Simulation summary

[DFT (PBEsol)] Mo3Si3C5 [Cm]: avg. NN distance at the Mo site (9 neighbors) = 2.443 angstrom